vdW-DF2 run on Pt(MeCp)Me3 adsorbed on bare Co(0001), coverage 1.19 × 10¹⁴ cm⁻², molecular state (remark: the same calculation in r2SCAN+rVV10 missed its lab check; at best metastable, as a reacted form is lower in r2SCAN+rVV10) finished: adsorption energy E_ads (negative = exothermic) = -0.60 eV
r²SCAN+rVV10 run on clean ruthenium (0001) surface, reaction Ru(EtCp)2 → C14H17Ru* + H* (by C-H scission; Ru(EtCp)2 = bis(ethylcyclopentadienyl)ruthenium) at a full inhibitor layer of 2,2,6,6-tetramethyl-3,5-heptanedione (enol) (bound by Hthd → C11H19O2* + ½ H2; 1.9 per nm²), less one molecule per cell,, supercell area of 1.57 nm² (remark: the inhibitors move aside, over an unknown barrier) finished: QTAIM charge of the reacting Ru atom at the transition state = 0.07 e, QTAIM charge of the reacting C atom at the transition state = -0.23 e, QTAIM charge of the reacting H atom at the transition state = 0.00 e